DFT results

BaSnS2 (R-3m) (on the lattice of PbSnS2) was studied in GGA-PBE, where its Voigt–Reuss–Hill shear modulus equals 28.65 GPa, its E_VRH equals 76.19 GPa, its C11 equals 110.2 GPa, its C12 equals 42.89 GPa and its C13 equals 67.40 GPa.
As measured, Si (Fd-3m) has a shear modulus of 67 GPa (diamond, 298 K, in the (111) plane), a Young's modulus of 160 GPa (300 K, nominal value), a C11 of 165.7 GPa (cubic, single crystal), a C12 of 63.9 GPa (diamond, single crystal, pure) and a C44 of 79.6 GPa (single crystal, 298 K, adiabatic). Within GFN1-xTB (tight binding), diamond cubic Si (Fd-3m, No. 227) is found to have a Voigt–Reuss–Hill shear modulus of 46.84 GPa, an E_VRH of 118.5 GPa, a C11 of 129.1 GPa, a C12 of 61.46 GPa and a C44 of 58.24 GPa.